| Crystal | Symmetry | System | Theory | Remark | Result |
|---|---|---|---|---|---|
| Cd2ZnS2Se | Imm2 | (100) surface, 8.1 Å film | DFT-PBEsol | - | average nearest-neighbor distance ⟨dNN⟩ 2.375 angstrom; slab thickness between the outermost nuclei 6.548 angstrom; shortest interatomic distance 2.248 angstrom |
| FePtNi2 | Pmmm | - | DFT (LDA) | doubtful | density of states within about 0.2 eV of the Fermi energy 1.195 states/eV per atom |
| MgZn3O4 | Amm2 | (010) facet, d_slab = 11.9 Å | DFT-PBE | - | electron affinity 5.80 eV |
| FeNi2Zn | Pmmm | (110) facet, d_slab = 4.1 Å | DFT-PBE | - | density of states within about 0.2 eV of the Fermi energy 0.511 states/eV per atom; spin polarisation of the electronic states near the Fermi level -26.43 %; highest spin magnetic moment among all atomic sites 2.935 μ_B |